First-principles data

crystal	symmetry	case	functional	remark	result
SrMg5Y4 intermetallic	P4/mmm, no. 123	-	HSE06 hybrid DFT	-	electronic DOS in a window of about ±0.4 eV centered on the Fermi energy 0.794 states/eV per atom
CdHgC4N4S4	I-4, no. 82	phosphorus incorporated on the sulfur sublattice, doped with 8.33% phosphorus	HSE06 hybrid DFT	-	calculated HOMO-LUMO gap 1.854 eV; total magnetic moment per cell 1 μB; largest local magnetic moment (spin contribution) 0.229 μB
H2CuSe2O6	P21/c	-	rMS-RPBEl	not the ground state	largest local magnetic moment (spin contribution) 0.676 μB
Au3Cu7Ga4 intermetallic	P-1, no. 2	neutral gallium vacancy (next to 3 Au and 7 Cu), 28-atom cell, μi = μi(pure element)	HSE06 hybrid DFT	doubtful: it includes the strain energy of another functional's geometry	formation energy E_f 0.95 eV
A15 Nb3Au	-	zinc incorporated on the niobium sublattice, on 1 of 24 sublattice sites	r2SCAN meta-GGA	-	lattice parameter a 5.209 Å; average nearest-neighbor distance at the 14-coordinate dopant site 3.018 Å; ΔV/V (per-atom volumes) -0.466 %
TiTaCo2Al4 intermetallic	Pmm2, no. 25	-	r2SCAN meta-GGA	-	lattice parameter a 2.889 Å; lattice constant b 4.320 Å; unit-cell edge length c 8.972 Å
Sc2FeSi2 (scandium iron silicide)	C2/m, no. 12	aluminum incorporated on the silicon sublattice (3-fold site), on 1 of 12 sublattice sites	vdW-DF2	-	electronic DOS in a window of about ±0.4 eV centered on the Fermi energy 0.705 states/eV per atom
MoO2Cl2	Cc, no. 9	-	HISS	-	calculated lowest direct band-gap energy E_dir 3.658 eV; hole eff. mass (directional harmonic avg.) 2.051 m0
RbK2LaBr6 (rubidium potassium lanthanum bromide)	R3, no. 146	neutral lanthanum vacancy, 40-site supercell	BLYP	-	total magnetic moment per cell 3 μB; largest local magnetic moment (spin contribution) 0.484 μB
TaNb4Se2S2	C2/m, no. 12	neutral interstitial sulfur, 27-atom cell, μi = μi(pure element)	HSE06 hybrid DFT	doubtful: it includes the strain energy of another functional's geometry	formation energy E_f 2.96 eV
La2Ni3RhGe4 (lanthanum nickel rhodium germanide)	C222, no. 21	-	r²SCAN+SOC	-	electronic DOS in a window of about ±0.4 eV centered on the Fermi energy 0.584 states/eV per atom
Ta2Co3Sn intermetallic	-	(10-10) slab, approximately 13 Å thick, indexed in the ordered unit cell, with Fe on the outermost Co sites	DFT (PBEsol)	doubtful	electronic DOS in a window of about ±0.2 eV centered on the Fermi energy 1.187 states/eV per atom; spin polarization P close to the Fermi level 5.92 %; largest local magnetic moment (spin contribution) 2.498 μB
Pt3Sn4 intermetallic	R-3m, no. 166	neutral platinum vacancy (next to 1 Pt and 7 Sn), 28-site supercell	r2SCAN meta-GGA	-	electronic DOS in a window of about ±0.4 eV centered on the Fermi energy 0.348 states/eV per atom
SrCo2Ga2 intermetallic	I4/mmm, no. 139	(100) surface plane, 6.2 Å slab	HSE06 hybrid DFT	-	calculated bandgap 0.00 eV
super-Cmcm InSb	-	titanium incorporated on the indium sublattice (site 1 of 2), on 1 of 12 sublattice sites	r2SCAN meta-GGA	-	electronic DOS in a window of about ±0.4 eV centered on the Fermi energy 0.455 states/eV per atom
CrV2S4	P-1	-	r2SCAN meta-GGA	doubtful	electronic DOS in a window of about ±0.4 eV centered on the Fermi energy 0.283 states/eV per atom; largest local magnetic moment (spin contribution) 2.756 μB
MgScPt4Si2 (magnesium scandium platinum silicide)	Amm2, no. 38	copper incorporated on the platinum sublattice (site 2 of 2), on 1 of 12 sublattice sites	r2SCAN meta-GGA	-	electronic DOS in a window of about ±0.4 eV centered on the Fermi energy 0.285 states/eV per atom
CsSbF4 (100) surface	C2, no. 5	7.5 Å slab	HSE06 hybrid DFT	-	surface formation energy 0.09 J m-2
PtOF2	Pca21	sheet, 2 layers	rVV10	-	electron effective mass m* 2.76 m0
Y2ZnAl intermetallic	Fm-3m, no. 225	(110) surface plane, 10.0 Å slab	r2SCAN meta-GGA	-	electron work function 3.63 eV
CaMg2S3 (calcium magnesium sulfide)	Immm, no. 71	-	r2SCAN meta-GGA	-	lattice parameter a 3.779 Å; lattice constant b 5.443 Å; unit-cell edge length c 11.37 Å
Sn3Ge11 (tin germanide)	R3m, no. 160	aluminum incorporated on the tin sublattice (site 2 of 3), on 1 of 9 sublattice sites	DFT (PBEsol)	-	electronic DOS in a window of about ±0.4 eV centered on the Fermi energy 0.111 states/eV per atom
GaAlBAs3	Imm2	neutral As vacancy (next to 2 Al and 2 Ga), 54-atom cell	HSE06 hybrid DFT	-	calculated largest gap near EF 0.685 eV; calculated HOMO-LUMO gap 0.000 eV
Cs2AgIrCl6 (cesium silver iridium chloride)	Fm-3m, no. 225	neutral cesium vacancy, 30-atom cell, μi = μi(pure element)	DFT (PBEsol)	-	formation energy E_f 4.33 eV